1. cubic Al(100)/tetragonal CaWO4(001) interface, lattice match 2: r2SCAN+rVV10 with HSE06 band edges (remark: this method failed a lab check: a barrier's change between two metals on one substrate) Schottky barrier Φn 0.552 eV, Schottky barrier Φp 5.03 eV
2. Be/CdSe(0001) Schottky junction: r2SCAN with HSE06 band edges (remark: this method failed a lab check: a barrier's change between two contacts on one III–V crystal; this method failed a lab check: a barrier's change between two nitrides or other such compounds on Si or Ge) Schottky barrier Φn -0.204 eV, Schottky barrier Φp 1.62 eV
3. hexagonal YbSi2(10-11)/trigonal La2O3(0001) interface: r2SCAN+rVV10 with HSE06 band edges (remark: this method failed a lab check: a barrier's change between two metals on one substrate) Schottky barrier Φn 1.60 eV, Schottky barrier Φp 3.68 eV
4. CaSi/InAlP2(110) Schottky junction: r2SCAN with HSE06 band edges (remark: this method failed a lab check: a barrier's change between two contacts on one III–V crystal; this method failed a lab check: a barrier's change between two nitrides or other such compounds on Si or Ge) Schottky barrier Φn 1.00 eV, Schottky barrier Φp 1.23 eV
5. cubic Au(100)/monoclinic Ga2O3(100) interface: r2SCAN+rVV10 with HSE06 band edges (remark: this method failed a lab check: a barrier's change between two metals on one substrate) Schottky barrier Φn 0.375 eV, Schottky barrier Φp 3.79 eV [experiment: Au on Ga2O3 (β): Schottky barrier for electrons = 1.97 eV (single crystal, (010) face, 300 K, inhomogeneous barrier, C-V)]
6. Pt/AlGaAs2(110) Schottky junction: r2SCAN with HSE06 band edges (remark: this method failed a lab check: a barrier's change between two contacts on one III–V crystal; this method failed a lab check: a barrier's change between two nitrides or other such compounds on Si or Ge) Schottky barrier Φn 1.04 eV, Schottky barrier Φp 0.696 eV
7. P-6m2 NbN(10-11) on Fm-3m Li2Se(111), fit 4: r2SCAN+rVV10 with HSE06 band edges (remark: this method failed a lab check: a barrier's change between two metals on one substrate) Schottky barrier Φn 0.281 eV, Schottky barrier Φp 3.40 eV
8. Er/In2AsP(001) Schottky junction: r2SCAN with HSE06 band edges (remark: this method failed a lab check: a barrier's change between two contacts on one III–V crystal; this method failed a lab check: a barrier's change between two nitrides or other such compounds on Si or Ge; 4f levels left out) Schottky barrier Φn -0.509 eV, Schottky barrier Φp 1.26 eV
9. Ni2Si on ZnS(001): r2SCAN with HSE06 band edges (remark: this method failed a lab check: a barrier's change between two contacts on one III–V crystal; this method failed a lab check: a barrier's change between two nitrides or other such compounds on Si or Ge) Schottky barrier Φn 1.30 eV, Schottky barrier Φp 2.06 eV
10. tetragonal MoO2(100)/orthorhombic CaZrO3(001) interface: r2SCAN+rVV10 with HSE06 band edges (remark: this method failed a lab check: a barrier's change between two metals on one substrate) Schottky barrier Φn 2.59 eV, Schottky barrier Φp 3.04 eV
11. 1L-WS2 supported on TaC(100): r2SCAN+rVV10 with HSE06 band edges (remark: this method failed a lab check: a barrier's change between two contacts, against spectra) Schottky barrier Φn 0.218 eV, Schottky barrier Φp 1.85 eV
12. Fm-3m VN(100) on Pm-3m BaZrO3(100), fit 4: r2SCAN+rVV10 with HSE06 band edges (remark: this method failed a lab check: a barrier's change between two metals on one substrate) Schottky barrier Φn 1.54 eV, Schottky barrier Φp 3.14 eV